Calculated properties

## α-cristobalite SiO2(101) slab with single (Q3) silanols at a coverage of 4.9 nm⁻², N atom (in a molecule with no bond to the surface; bonded to 2 C and Si; accepting an H bond from O) of intact adsorbed SiMe3(NMe2), surface coverage 0.61 nm⁻²
PBEsol ΔSCF on r2SCAN+rVV10 geometries results
remark: not checked against measurements
core-level N 1s binding-energy shift (relative to N bonded to 2 C and Si in gaseous SiMe3(NMe2)): 0.61 eV